LDA predicts that CuAu-type copper thiogallate has an effective mass of electrons of 0.12 m_0. Experiment gives CuGaS2 (I-42d) an electron mass of 0.13 m_e (phase-shift-difference). HISS predicts that hexagonal Ba$_{2}$Ga$_{3}$Si (space group P6/mmm) (under biaxial strain of -3% in the (11$\bar{2}$0) plane, other dimensions fixed) has a density of states N(E) averaged over approximately E$_{F}$ ± 0.4 eV of 0.353 states/eV per atom, an E$_{strained}$ − E$_{unstrained}$ of 20.73 meV per atom and an average in-plane normal stress (+ tensile, − compressive) of -4.212 GPa. PBEsol predicts that rhombohedral In$_{7}$As$_{2}$Sb$_{5}$ (space group R3m) has a lowest Γ-point phonon frequency excluding acoustic modes (imaginary reported as negative) of 20.14 cm-1. r²SCAN predicts that tetragonal Cs$_{5}$CuO$_{2}$Te (space group P4/mmm) has a lowest Γ-point phonon frequency excluding acoustic modes (imaginary reported as negative) of 34.58 cm-1. HSE06 gives Ta4Nb (space group R-3m) a lowest Γ-point phonon frequency excluding acoustic modes (imaginary reported as negative) of 98.16 cm-1. CHGNet 0.3.0+D3(BJ) (machine-learned potential) gives orthorhombic OsNO$_{2}$F$_{6}$ (space group Cmmm) (at 6 gigapascals) a lowest Γ-point phonon frequency excluding acoustic modes (imaginary reported as negative) of -71.82 cm-1. HSE06 gives CoIr2Si6 (space group P-3m1) (remark: doubtful: it includes the strain energy of another functional's geometry) a formation energy per atom of -0.49 eV per atom. HSE06 predicts that rhombohedral GaGeSb (space group R$\bar{3}$m) has a formation energy per atom of -0.07 eV per atom. PBEsol predicts that rhombohedral ZnAl$_{4}$Sb$_{4}$S (space group R3m) has a formation energy per atom of -0.22 eV per atom. r²SCAN gives tetragonal MoPt$_{4}$ (space group I4/m) (-0.5% equibiaxial strain in (001)) a density of states N(E) averaged over approximately E$_{F}$ ± 0.2 eV of 0.875 states/eV per atom, an E$_{strained}$ − E$_{unstrained}$ of 0.916 meV per atom and an average in-plane normal stress (+ tensile, − compressive) of -1.937 GPa. TASK predicts that Lu3CuO6 (space group P-1) (+3% uniaxial strain along [100]) has a theoretical direct band gap of 1.352 eV. LAK gives VMnGa (space group I4mm) a density of states N(E) averaged over approximately E$_{F}$ ± 0.2 eV of 0.910 states/eV per atom and an average v$_{F}$ of 2.574 10⁵ m/s. TASK predicts that rhombohedral Sc$_{2}$Co$_{3}$Ga (space group R$\bar{3}$m) has a theoretical band gap of 0.00 eV. HSE06 gives HfSiCSn (space group R3m) (on the lattice of GeSiCSn) (remark: without LO-TO splitting) a maximum zone-center phonon frequency (no LO-TO splitting) of 740 cm-1. MACE-MPA-0 (machine-learned potential) gives Mg2Zn3HgO6 (space group C2) a volume of 10.9 Å³/atom. PBEsol gives FePdPt2 (space group P4/mmm) (remark: doubtful) an average v$_{F}$ of 2.809 10⁵ m/s and a spin polarisation near the Fermi level of -44.82 %.